At the r2SCAN+rVV10 level, Sr3GaP3 [Pnma, no. 62] shows an energy separation between the two highest valence bands of 0.04 eV.